Calculated properties

compound; case; method; remark; result
Ti-doped polar orthorhombic ZrO2 (Pca2₁) with Ti on 6.25% of cation sites; stress-free, one quasi-random Zr30Ti2O64 cell, uniform polarization reversal with oxygen crossing the cation planes, through Pbcm; DFT-PBEsol; not checked against measurements; "switching barrier 121.5 meV per formula unit; energy of the reversed state relative to the start, with the dopants left in place 0.1 meV per formula unit; spontaneous polarization (half the charge switched along c) 67.7 μC/cm²"
Zn0.67Mg0.33O (wurtzite), Ti content 2.08% of cation sites, compensating cation vacancies 2.08% of cation sites; stress-free, one quasi-random Zn30Mg16TiO48 cell, uniform polarization reversal through the layered hexagonal structure; HSE06 on r2SCAN+rVV10 geometries; not checked against measurements; switching barrier 48.2 meV per formula unit